Within r2SCAN, tetragonal HoFe2Si2(103) surface in I4/mmm, tetragonal is found to have a work function of 3.96 eV.

Within r2SCAN, orthorhombic Co2Be3(061) surface in Cmcm, orthorhombic is found to have a work function of 4.76 eV.

Within r2SCAN, the (112) surface of tetragonal Ru2Si3 in P-4c2 is found to have an ionization energy of 4.63 eV.

Heusler Pd2MnGe(111) surface in Fm-3m, cubic was studied in r2SCAN, where its work function equals 4.84 eV.

Within r2SCAN, orthorhombic SrPd4As2(150) surface in Cmmm, orthorhombic is found to have a surface energy of 0.91 J/m2.

Within r2SCAN, Sc2ZrCd in P4/mmm is found to have a volume of 22.9 Å³/atom.

Within r2SCAN, orthorhombic magnesium germanium nitride(210) surface in Pna21, orthorhombic is found to have a surface energy of 2.01 J/m2.

Within r2SCAN, In2Se in P-3m1 is found to have a spread of the superconducting gap over the Fermi surface in r2SCAN, with any correction for spin-orbit coupling of 29 %, a London penetration depth without defects in r2SCAN, with any correction for spin-orbit coupling of 55 nm, a coherence length without defects in r2SCAN, with any correction for spin-orbit coupling of 301 nm, a product of λ and the phonons' mean square energy in r2SCAN, with any correction for spin-orbit coupling of 65 meV², a logarithmic mean energy of the phonons that couple in r2SCAN, with any correction for spin-orbit coupling of 8.2 meV and a depairing current density without defects of 10.9 MA/cm².

tetragonal TcCoGe4 in I4/mcm, tetragonal was studied in r2SCAN, where its bulk modulus equals 156 GPa.

Within PBEsol, orthorhombic Er2Ru3Si5 in Ibam, orthorhombic is found to have a phonon-limited resistivity at 300 K of 190.9 μΩ cm.

Within r2SCAN, orthorhombic CaPtGe(201) surface in Pnma, orthorhombic is found to have a work function of 3.31 eV.

AuIrTe4 in P2/m was studied in r2SCAN+rVV10, where its formation energy equals -0.24 eV/atom.

Cs2Ag2F5 in Imma was studied in r2SCAN+rVV10, where its volume equals 19.0 Å³/atom.

Within r2SCAN+rVV10, tetragonal Zn2InSe4 in I-4, tetragonal is found to have a net magnetic moment of 0.00 μB/atom.

Within r2SCAN, orthorhombic MgZn2Se3 in Cmc21, orthorhombic is found to have a density of 4.54 g/cm³, an energy above competing phases of 11 meV/atom and a cohesive energy of 3.09 eV/atom.

CaAg2Ga in Pnma was studied in r2SCAN, where its volume equals 20.7 Å³/atom.

ScZr2N3 in Immm was studied in linear response in r2SCAN, where its electron-phonon coupling λ in r2SCAN equals 0.53.

Within r2SCAN+rVV10, Rb3ZrS3 in C2/m is found to have a shear modulus of 7 GPa and a Young's modulus of 20 GPa.

Within r2SCAN, rhombohedral ordered Hf0.5Zr0.5N in R-3m, rhombohedral is found to have a resistivity at 300 K of a square wire 8 nm wide in r2SCAN of 26.4 μΩ cm.

monoclinic MgBe2Te3 in Cc, monoclinic was studied in r2SCANh, of the electrons alone, at long wavelengths, where its birefringence equals 0.013 and its refractive index equals 2.460.

trigonal LaTiNbO6 in P312, trigonal was studied in r2SCAN, where its formation energy equals -3.37 eV/atom.

Within Boltzmann equation in r2SCAN+rVV10, trigonal Mg2In2SeS4 in P-3m1, trigonal is found to have a share of the lattice thermal conductivity that is tunnelling between modes at 300 K by the Boltzmann equation in r2SCAN of 2.46 %, a ratio of the lattice thermal conductivity in r2SCAN with dispersion forces at 300 K in the best direction to that in the worst of 5.69, a lattice thermal conductivity in its worst direction at 300 K by the Boltzmann equation in r2SCAN of 1.59 W/(m K), a mean width of the phonons, as a share of their frequency, in r2SCAN with dispersion forces at 300 K of 2.3 % and a mean lattice thermal conductivity at 300 K by the Boltzmann equation in r2SCAN of 6.55 W/(m K).

Within r2SCAN with the coupling to phonons, monoclinic Ag4Ga in P21/m, monoclinic (spin-orbit: if heavy) is found to have a Sommerfeld coefficient γ in r2SCAN, with any correction for spin-orbit coupling of 4.26 mJ/(mol K²).

orthorhombic Rb2CuTaS4 in Fddd, orthorhombic was studied in HSEsol (remark: without LO-TO splitting), where its highest zone-center phonon frequency equals 449 cm-1.